[r²SCANh] Eu1 Ge6 I1 In11 Te35 (P1): electronic band gap (r2SCANh hybrid meta-GGA) = 1.18 eV
[r²SCANh] NiMnO2 (R-3m): electronic band gap (r2SCANh hybrid meta-GGA) = 2.95 eV, minimum direct gap minus fundamental gap from r2SCANh = 0.46 eV